DFT results

Compound; Symmetry; Functional; Volume [A^3/atom]
orthorhombic Al₅As₂N₂P; Imm2, no. 44; SevenNet-l3i5 (machine-learned potential); 16.6